{"compound": "MnCoSi4 (manganese cobalt silicide)", "space_group": "P4/mmm, No. 123", "method": "PBEsol", "remark": "without LO-TO splitting", "ω_max(Γ) [cm^-1]": 524}
{"compound": "LaCu2InO4 (lanthanum copper indium oxide)", "space_group": "P-3m1, No. 164", "system": "(0001)-plane biaxial strain: -1.5%", "method": "PBEsol", "remark": "without LO-TO splitting", "ω_max(Γ) [cm^-1]": 705}
{"compound": "intermetallic CaAl2La", "space_group": "Fm-3m, No. 225", "method": "PET-OMAD-S (machine-learned potential)", "remark": "without LO-TO splitting", "ω_max(Γ) [cm^-1]": 223}
{"compound": "MgZrIrAl", "space_group": "F-43m", "system": "on the lattice of MgZrIrIn", "method": "CAM-B3LYP", "remark": "without LO-TO splitting", "ω_max(Γ) [cm^-1]": 299}
{"compound": "Li4NBr", "space_group": "R-3m", "method": "PBEsol", "remark": "without LO-TO splitting", "ω_max(Γ) [cm^-1]": 629}
{"compound": "SrPdSi3 (strontium palladium silicide)", "space_group": "I4mm, No. 107", "method": "PBEsol", "remark": "without LO-TO splitting", "ω_max(Γ) [cm^-1]": 349}
{"compound": "Ti2N2S", "space_group": "P-3m1", "method": "r2SCAN", "remark": "without LO-TO splitting", "ω_max(Γ) [cm^-1]": 616}
{"compound": "Mg2GeSe4", "space_group": "Fd-3m", "system": "at 4.5 GPa", "method": "PET-MAD-S 1.6 (machine-learned potential)", "remark": "without LO-TO splitting", "ω_max(Γ) [cm^-1]": 351}
{"compound": "Li3ClI2", "space_group": "Imm2", "system": "+1.5% biaxial strain in the (001) plane, other dimensions held", "method": "PBEsol", "remark": "without LO-TO splitting", "ω_max(Γ) [cm^-1]": 346}
{"compound": "BaAgGa3", "space_group": "I4mm", "system": "+2.4% biaxial strain in the (001) plane, other dimensions held", "method": "MACE-MPA-0 (machine-learned potential)", "remark": "without LO-TO splitting", "ω_max(Γ) [cm^-1]": 132}
{"compound": "PdIn2", "space_group": "I4/mcm", "system": "+0.8% biaxial strain in the (100) plane", "method": "HSE06", "remark": "without LO-TO splitting", "ω_max(Γ) [cm^-1]": 188}
{"compound": "Fr2NaScBr2Cl4", "space_group": "I4/mmm", "method": "PBEsol", "remark": "without LO-TO splitting", "ω_max(Γ) [cm^-1]": 293}